{"compound": "WAs₂", "space_group": "C2/m, no. 12", "system": "Sc-for-W substitution, site fraction 1/12", "method": "DFT-HSE06", "substitutional energy [eV]": -2.23}
{"compound": "V₅Ti", "space_group": "Cmmm, no. 65", "system": "(100) face, thickness t = 8.6 Å", "method": "optB88-vdW", "DOS within ~0.2 eV of E_F [states/eV per atom]": 1.649}
{"compound": "Al₂CuCo₃", "space_group": "P3m1, no. 156", "system": "(11-20) face, thickness t = 5.2 Å", "method": "PET-OMat-S (machine-learned potential)", "specific surface energy [J m-2]": 1.70}
{"compound": "Mg4Rh5Zn", "space_group": "P4/mmm", "system": "(110) surface, 8.7 Å film", "method": "rev-vdW-DF2", "DOS within ~0.2 eV of E_F [states/eV per atom]": 0.848}
{"compound": "Al₂MgB₆", "space_group": "P6/mmm, no. 191", "system": "(10-10) face, thickness t = 13.6 Å", "method": "DFT-HSE06", "remark": "doubtful", "vacuum work function [eV]": 5.15}
{"compound": "Ti₅Zr₂HfN₄", "space_group": "Pmm2, no. 25", "system": "Sn-for-Ti substitution (site 4 of 4), site fraction 1/15", "method": "DFT-r2SCAN", "substitutional energy [eV]": 3.46}
{"compound": "LiH₂N", "system": "freestanding sheet", "method": "v2-sregTM", "ionisation energy [eV]": 4.51}
{"compound": "Pd₂CoHf₆", "space_group": "Amm2, no. 38", "method": "DFT-PBEsol", "bulk modulus [GPa]": 137}
{"compound": "Zr₅Sc₄", "space_group": "I4/mmm, no. 139", "method": "DFT (LDA)", "DOS within ~0.2 eV of E_F [states/eV per atom]": 1.424}
{"compound": "Ba₃SiS₄O", "space_group": "R3m, no. 160", "method": "DFT-HSE06", "strong-absorption onset (α = 10 μm⁻¹) [eV]": 4.410, "reflectivity at 589 nm [%]": 12.43, "refractive index n (λ = 589 nm)": 2.089, "k at 589 nm": 0.000, "refractive index n (λ = 193 nm)": 2.592, "k at 193 nm": 0.905}
{"compound": "RhLaSb₂", "system": "slab model of the (100) surface, around 13 Å in thickness, indices relative to the ordered structure's axes, outermost La exchanged for Lu", "method": "DFT-PBEsol", "vacuum work function [eV]": 4.19}
{"compound": "Pd₆NbCa", "space_group": "P4/mmm, no. 123", "system": "neutral Pd-site vacancy (next to 4 Nb and 8 Pd), 32-atom supercell", "method": "DFT-r2SCAN", "remark": "doubtful", "DOS within ~0.4 eV of E_F [states/eV per atom]": 0.314}
{"compound": "Au₂Y₃La", "space_group": "P4/mmm, no. 123", "method": "SOGGA", "mean atomic volume [Å³/atom]": 25.6}
{"compound": "orthorhombic SnCd₂O₄", "system": "Li-for-Cd substitution, site fraction 1/8", "method": "HSEsol", "remark": "doubtful: a hybrid seldom loses a moment, so this one has probably kept a false state from its start", "computed widest band gap in the vicinity of the Fermi level [eV]": 1.733, "computed E_LUMO − E_HOMO [eV]": 0.000, "net magnetic moment of the simulation cell (spin only) [Bohr magnetons]": 0.000, "highest spin magnetic moment among all atomic sites [Bohr magnetons]": 0.110}
{"compound": "Cu₄Ni₄Pt", "space_group": "I4/mmm, no. 139", "method": "DFT-r2SCAN", "remark": "without LO-TO splitting", "maximum zone-center phonon frequency (no LO-TO splitting) [1/cm]": 259}
{"compound": "β-InSe", "system": "Mo-for-Se substitution, site fraction 1/16", "method": "DD-PBE0", "net magnetic moment of the simulation cell (spin only) [Bohr magnetons]": 2, "highest spin magnetic moment among all atomic sites [Bohr magnetons]": 1.704}